compound; symmetry; system; theory; result
In₂Se₅(110); I4/m; terminated by a half layer of Se, with Se and In₂Se₂ beneath; r²SCAN+rVV10; surface energy 0.3 J/m2
KNaTeO₃·3H₂O(112̄0); P31c; H-terminated, with O (out of O₃H), H, O (out of OH) and H beneath, from the bulk band edges; DFT (r2SCAN); electron affinity 1.1 eV